First-principles data

When the etch step (*Ge)2(*GeH)Ge(OH) + HCl(g) → (*Ge)(*GeH)GeCl(OH) + *GeH (HCl breaking the Ge-Ge back bond) on Ge(100)-(2×1) saturated with coadsorbed OH and H (one of each per dimer, OH in a same-side arrangement along the row) (Ge site (starting bonds O 1.80, Ge 2.44, Ge 2.45, Ge 2.52 Å) whose 2.45 Å bond is broken, cell area 1.28 nm²) is calculated with transition-state theory on rev-vdW-DF2//r2SCAN+rVV10 (remark: r2SCAN+rVV10 missed its lab check on barriers; a higher saddle may lie on the way; a lower path may exist; a proton is already shared or passed in the adsorbed state; the saddle covers only a later part of the step), the common logarithm of the rate coefficient in s⁻¹ for crossing the barrier from the adsorbed state at 25 °C is -18.9, the common logarithm of the rate coefficient in s⁻¹ for crossing the barrier from the adsorbed state at 250 °C is -4.8 and the common logarithm of the rate coefficient in s⁻¹ for crossing the barrier from the adsorbed state at 600 °C is 2.7. When the reaction O-H* + NiCp2 → O-Ni(C5H5)* + CpH (first ligand exchange) on hydroxylated m-HfO₂(-111), OH_t = 2.3 nm⁻² and OH_br = 2.3 nm⁻² (t = terminal, br = bridging) (periodic surface cell, 1.31 nm²) is calculated with transition-state theory on HSE06-D3(BJ)//r2SCAN+rVV10 (remark: r2SCAN+rVV10 missed its lab check on barriers; a higher saddle may lie on the way; a spin crossing wasn't calculated; the saddle may be that of another motion), the lg(k/s⁻¹), intermediate → TS, at 100 °C is -3.2, the lg(k/s⁻¹), intermediate → TS, at 200 °C is 0.4, the lg(k/s⁻¹), intermediate → TS, at 300 °C is 2.7 and the lg(k/s⁻¹), intermediate → TS, at 400 °C is 4.4. When the reaction Ga(CH3)2* + H* → GaCH3* + CH4(g) (elimination from an adsorbed fragment; the group's CH3 leaves with the other site's H) at the two atoms of one dimer (Ge-Ga(CH3)2 and Ge-H) on otherwise passivated Si(001)-(2×1):H surface (slab area 2.36 nm² per cell) is calculated with transition-state theory on HSE06-D3(BJ)//r2SCAN+rVV10 with a CCSD(T) cluster correction (remark: not checked against measurements), the log₁₀ k at 400 °C (barrier crossing, k in s⁻¹) is -2.4, the log₁₀ k at 600 °C (barrier crossing, k in s⁻¹) is 1.0, the log₁₀ k at 800 °C (barrier crossing, k in s⁻¹) is 3.2 and the log₁₀ k at 1000 °C (barrier crossing, k in s⁻¹) is 4.6. When the reaction OH* + tBuOH → OtBu* + H2O (surface group's replacement) on α-cristobalite SiO₂(101) surface with 4.9 single silanol groups/nm² (slab area 1.63 nm² per cell) is calculated with transition-state theory on HSE06-D3(BJ)//r2SCAN+rVV10 with a CCSD(T) cluster correction (remark: not checked against measurements), the common logarithm of the rate coefficient in s⁻¹ for reaction from the adsorbed state at T = 100 °C is -8.9, the common logarithm of the rate coefficient in s⁻¹ for reaction from the adsorbed state at T = 200 °C is -4.3, the common logarithm of the rate coefficient in s⁻¹ for reaction from the adsorbed state at T = 300 °C is -1.4 and the common logarithm of the rate coefficient in s⁻¹ for reaction from the adsorbed state at T = 400 °C is 0.7.